formula, space group, case, functional, remark, result
amorphous GeSe network, -, "reaction Ge-Ge + CH3OH → Ge-OCH3 + H-Ge of one molecule with one Ge-Ge bond, arithmetic mean across 3 typical bonds", r2SCAN+rVV10, "barely checked against measurements; a learned potential made the glass; probably about 0.2 eV too low, to judge by coupled cluster on molecules; many such bonds gave no path; at some sites the attacked bond doesn't fully break; at some sites it includes a lasting rearrangement of the glass", transition-state energy (relative to the free gas and the empty glass) 2.00 eV
3C-silicon carbide, -, "Co incorporated on the Si sublattice, net magnetization 3 μB (q = 0), 4 μB (q = -1), metastable geometry for q = 0", HISS, "the spin is unsure; from an extrapolated curve; such barriers missed their lab check, and real ones can be far lower", classical capture barrier from the configuration-coordinate curves (hole capture at charge -1) 0.63 eV
cubic zinc selenide, -, "Ge incorporated on the Se sublattice, Δμi = 0 for all elements, relative to the elemental phases", hybrid DFT (HSE06), not checked against measurements, formation energy with Fermi level at valence band top (charge +4) 2.43 eV
Ru(0001)-(1×1)-H with H in all fcc hollows, -, "Si atom (in a molecule with no bond to the surface; bonded to N and 3 C) of intact adsorbed trimethyl(pyrrolidino)silane, surface concentration Γ = 0.99 nm⁻²", r2SCAN ΔSCF on r2SCAN+rVV10 geometries, not checked against measurements; the hole is probably overscreened in this small cell, "core-level Si 2p3/2 binding-energy shift (relative to Si bonded to N and 3 C in gaseous SiMe3(NC4H8), after adding the adsorbate-free surface's work function) -0.59 eV; final-state (screening) part of the Si 2p3/2 shift (relative to Si bonded to N and 3 C in gaseous SiMe3(NC4H8), after adding the adsorbate-free surface's work function) -1.27 eV"
reaction of B(CH3)3 with HBr to form BBr(CH3)2 and CH4 in the gas phase, -, -, ωB97M-V//ωB97X-D3(BJ), this method missed its lab check on activation energies, "activation enthalpy at 298 K (from separated reactants, singlet path) 69.9 kJ/mol"
α-cristobalite SiO2(101) with 4.9 single silanols per nm², -, "band of the symmetric C-H stretch of CH3 bonded to N (6 modes per cell) at the reacting site after the step O-H* + Mo(NMe2)4 → O-Mo(NMe2)3* + HNMe2, 1.6 nm² cell", DFT-PBEsol, "not checked against measurements; the product may have lower forms; rough, from few k-points", "infrared intensity (per cell, summed over both in-plane directions) 370 km/mol"
a-InGaZnO (In:Ga:Zn = 3:1:1), -, "In atom (bonded to 6 O; 3.50 Å from the defect) at an O vacancy (charge 0; the missing O was bonded to 1 In and 2 Ga; nearest metals In at 1.4 Å, Ga at 1.8 Å, Ga at 2.3 Å, In at 3.5 Å and In at 3.5 Å)", HSE06 on r2SCAN geometries, "such values missed their lab check, which had only other elements; a learned potential made the glass; it may ionize in a larger cell", quadrupole coupling C_Q of ¹¹⁵In -258 MHz
hydroxylated (111)-oriented slab of bixbyite Y2O3 with 3.1 bridged OH groups per nm², -, "C atom (in C2H3O2; bonded to 2 O and C) of reacted acetic acid (split into C2H3O2 (on Y) and H (on O)), surface concentration Γ = 0.52 nm⁻²", HSE06 ΔSCF on r2SCAN+rVV10 geometries, "its lab check passed, but had no case like this; other products may be lower; less sure, as electrons probably drifted into a level that the hole pulls down", "core-level C 1s binding energy (from the vacuum level of the adsorbate-free surface, calibrated to one measured line) 293.07 eV"
P42/nmc tetragonal HfO2 containing 12.5% scandium and 6.25% tungsten on the metal sites, -, "no applied stress, one SQS realization with cell contents Hf26Sc4W2O64", HSE06 on r2SCAN+rVV10 geometries, "the same calculation in r2SCAN+rVV10 missed its lab check; the tetragonal cell is distorted, and is tetragonal only on average", energy relative to the polar Pca21 phase 20.6 meV per formula unit
P substituting for Si at the (114)[1-10] symmetric tilt grain boundary in C11b MoSi2, -, "substituting for Si 2.0 Å from the boundary plane, one solute atom per 0.81 nm²", DFT (r2SCAN), not checked against measurements, segregation energy from a substitutional site in bulk MoSi2 (negative if bound) -0.39 eV
CaF2, Fm-3m, "Na on Ca's site next to Y on Ca's site, in its lowest form at each charge", DFT (r2SCAN), not checked against measurements, "relaxation volume (charge +1, Fermi level at the valence band top) 1.7 Å³; relaxation volume (charge +1, Fermi level at the conduction band bottom) 12.5 Å³"
interstitial iron close to the interface of SiO2 with the (001) face of silicon (model 2), -, "interface 1, 1.5 Å deep in Si, 4 bonded O neighbours when charged +2, 6 bonded Si when charged -2", hybrid DFT (HSE06), one site in one model; includes a wider rearrangement of the stack; the defect moves or rebonds away from this site; a charge may be bound only by the small cell; includes rebonding, vertical level above valence band of Si (charge 0 to +1) 0.43 eV; relaxation energy after the vertical transition (charge 0 to +1) 0.65 eV; mass-weighted displacement ΔQ between the charge states (+1/0) 16.4 amu^½ Å
isolated Pt adatom on an unsupported 1T-PtS2 monolayer, -, -, r2SCAN+rVV10, not checked against measurements, binding energy of the free neutral atom to the sheet (positive if bound) 3.55 eV
BaTiO3-based perovskite alloy with 2 La on the Ba sublattice and 2 Ga on the Ti sublattice per 8 formula units, -, "SG Cm, 1 SQS, stress = 0, pseudocubic a ≤ b ≤ c", DFT (LDA), not checked against measurements; includes local shifts around the defects, mean polar displacement of Ti along a 0.016 Å; mean polar displacement of Ti along b 0.039 Å; mean polar displacement of Ti along c 0.039 Å
hexagonal La2O3, P-3m1, "Si on La's site next to interstitial H, charge 0, Cs symmetry, local vibrational mode: the 5th highest of 7", DFT (r2SCAN), -, angle of the motion from the c axis (for the defect's H) 52 degrees
SiH3SiH2SiH2* on CoSi2(111) (Si-terminated) with 9.0 Cl per nm² pre-adsorbed, -, simulation cell of 1.12 nm² in the surface plane, rev-vdW-DF2, "the surface itself rearranges; the layer rearranges into a higher form than its reference, and a lower one may exist; may include a further rebuilding of the surface", shortest bond from adsorbate Si to surface Co 2.40 Å; longest Si-H bond length within the adsorbate 1.50 Å; longest Si-Si bond length within the adsorbate 2.37 Å
dmap adsorbed on Al/Ni-terminated NiAl(110) precovered with 6.4 O per nm², -, "0.94 nm² cell, dmap: 1-dimethylamino-2-propoxide", optB88-vdW//rev-vdW-DF2, the same calculation in rev-vdW-DF2 missed its lab check on clean surfaces; the search may have missed a lower arrangement of the layer, "formation energy (against CH4(g), H2O(g), NH3(g) and H2(g)) 2.04 eV; change in adsorption energy from the clean surface (positive if weaker) -0.70 eV"
cubic PtAl2 (platinum dialuminide), Fm-3m, "bromine trapped by the platinum vacancy, Br in 8-fold Al coordination", DFT (r2SCAN), "not checked against measurements; the lowest interstitial has a host atom off its site, which may take a high barrier to reach; in the undisturbed crystal it would dissolve less, bind to vacancies much more strongly and perhaps move faster", "binding energy of interstitial Br to the vacancy (positive if they attract, without zero-point energy) 2.44 eV; binding energy of interstitial Br to the vacancy (positive if they attract, with zero-point energy) 2.44 eV"
amorphous HfAl2O5, -, "reaction Hf-O + NH3 → Hf-NH2 + H-O of one molecule with one Hf-O bond, at one 2.07 Å bond picked as typical, with the attacked Hf bonded to 7 O, and the leaving O to 1 Al and 2 Hf at angles of 109° and 114° to the bond", r2SCAN on r2SCAN+rVV10 geometries, the same calculation in r2SCAN+rVV10 missed its lab check on reaction energies; a learned potential made the glass; other bonds change too; the search is unsure in glasses with a metal; the molecule splits at another bond first; the attacked bond doesn't fully break, "reaction energy (from the free gas and the empty glass, negative if favourable) 2.15 eV"
tetragonal SnO2 (tin dioxide), P4_2/mnm, "(110) facet, rutile structure, 16.8 Å thick slab, O-terminated on both sides, relaxed in a (1×1) surface cell, cleaved between atomic planes 0.75 Å apart", DFT (r2SCAN), may be a surface state, depth of the highest filled level below the vacuum level 7.66 eV
cubic InP (indium phosphide), F-43m, "Be substituting for In at the In-core Lomer edge dislocation, Burgers vector 1/2⟨110⟩, line along ⟨110⟩, glide plane (001), core structure: 5/7 ring, one defect per 16.7 Å of line", HSE06 on r2SCAN geometries, "the same calculation in r2SCAN missed its lab check in Si; includes the potential of a charged line, which depends on the cell; the crystal between the cell's cores is strongly sheared", "binding energy to the dislocation (positive if they attract, Fermi level at mid-gap, charge +1 at the core and -1 in the bulk) 0.89 eV; binding energy to the dislocation (positive if they attract, charge -1) 0.13 eV"
tetragonal Nb4N3, I4/mmm, interstitial Si, PBEsol on r2SCAN geometries, not checked against measurements, solution energy (against bulk Si) 2.84 eV
gaseous AlMe(SMe), -, name: (methanethiolato)(methyl)aluminium, binary-encounter-Bethe (BEB) theory on G0W0 levels//ωB97X-D3(BJ), not checked against measurements, total electron-impact ionization cross section at 8 eV 0.0699 Å²; total electron-impact ionization cross section at 10 eV 0.623 Å²; total electron-impact ionization cross section at 12 eV 1.70 Å²; total electron-impact ionization cross section at 15 eV 3.64 Å²; total electron-impact ionization cross section at 20 eV 7.12 Å²; total electron-impact ionization cross section at 30 eV 11.4 Å²
rhombohedral antimony telluride, -, "B incorporated on the Te sublattice, 6c site, 3-fold coordinated by antimony, average site–Sb distance 3.00 Å", hybrid DFT (HSE06), -, "distance from the B atom to its nearest neighbour, Sb (charge -1) 2.29 Å; displacement of the B atom from the lattice site (charge -1) 2.13 Å; distance from the B atom to its nearest neighbour, Te (charge -3) 2.27 Å; displacement of the B atom from the lattice site (charge -3) 1.95 Å"